crystal, symmetry, case, theory, remark, result
c-In2O3, -, "platinum substitutional on indium, indium site of S6 point symmetry, charge q = +1, scattering from mobile carriers omitted", HSE06 (partly with r2SCAN force constants) + T-matrix and Boltzmann transport, the same calculation in r2SCAN missed its lab check on dopants that give free carriers; the defect's scattering is probably a little low, threshold defect concentration (lowering the lattice thermal conductivity at 300 K by 10%) 2.1e+20 cm⁻³
4H-SiC, -, "antimony substitutional on carbon, 4H phase, defect on the C h site, charge state +1, without free-carrier scattering, orientationally averaged", HSE06 (partly with r2SCAN force constants) + T-matrix and Boltzmann transport, "the same calculation in r2SCAN missed its lab check on dopants that give free carriers; the defect's scattering is probably a little low; from a small supercell, whose images affect the defect strongly", threshold defect concentration (lowering the lattice thermal conductivity at 300 K by 10%) 9.4e+17 cm⁻³; threshold defect concentration (lowering the lattice thermal conductivity at 300 K by 50%) 3.1e+19 cm⁻³
BN, F-43m, "P on B's site, neutral", PBEsol (partly with r2SCAN force constants) + T-matrix and Boltzmann transport, "the same calculation in r2SCAN missed its lab check; from a small supercell, whose images affect the defect strongly", threshold defect concentration (lowering the lattice thermal conductivity at 300 K by 10%) 4.4e+18 cm⁻³; threshold defect concentration (lowering the lattice thermal conductivity at 300 K by 50%) 6.3e+19 cm⁻³
diamond cubic Si, Fd-3m, "F on Si's site, charge +1, F relaxed off the site, no free-carrier scattering", PBEsol (partly with r2SCAN force constants) + T-matrix and Boltzmann transport, "the same calculation in r2SCAN missed its lab check on dopants that give free carriers; from a small supercell, whose images affect the defect strongly; rough, as an atom is too loosely held to be harmonic", threshold defect concentration (lowering the lattice thermal conductivity at 300 K by 10%) 8.8e+17 cm⁻³; threshold defect concentration (lowering the lattice thermal conductivity at 300 K by 50%) 2.2e+19 cm⁻³
α-Al2O3, -, "sodium in an interstitial position, +1 charge state, excluding phonon scattering by free carriers, isotropic average", r2SCAN + T-matrix and Boltzmann transport, this method missed its lab check on dopants that give free carriers; the defect's scattering is probably a little low, threshold defect concentration (lowering the lattice thermal conductivity at 300 K by 10%) 6.6e+19 cm⁻³
zinc-blende Ge0.5Si0.5, -, "calcium substitutional on germanium, ordered approximant, charge state q = -2, with Ca off-centering, electron–phonon scattering not included", r2SCAN + T-matrix and Boltzmann transport, "this method missed its lab check on dopants that give free carriers; the real, disordered material conducts heat much less well; rough, as an atom is too loosely held to be harmonic", threshold defect concentration (lowering the lattice thermal conductivity at 300 K by 10%) 8.3e+17 cm⁻³; threshold defect concentration (lowering the lattice thermal conductivity at 300 K by 50%) 1.5e+19 cm⁻³
zinc-blende BP, F-43m, "Cr on B's site, neutral, 3 unpaired electrons", HSE06 (partly with r2SCAN force constants) + T-matrix and Boltzmann transport, "the same calculation in r2SCAN missed its lab check; leaves out scattering by the defect's spin or reorientation; rough, as its electronic state depends on the k-points; rough, as an atom is too loosely held to be harmonic", threshold defect concentration (lowering the lattice thermal conductivity at 300 K by 10%) 6.8e+17 cm⁻³; threshold defect concentration (lowering the lattice thermal conductivity at 300 K by 50%) 1.2e+19 cm⁻³
InP, -, "iron substitutional on indium, uncharged, 5 unpaired e⁻", PBEsol (partly with r2SCAN force constants) + T-matrix and Boltzmann transport, the same calculation in r2SCAN missed its lab check; leaves out scattering by the defect's spin or reorientation, threshold defect concentration (lowering the lattice thermal conductivity at 300 K by 10%) 9.4e+18 cm⁻³; threshold defect concentration (lowering the lattice thermal conductivity at 300 K by 50%) 1.4e+20 cm⁻³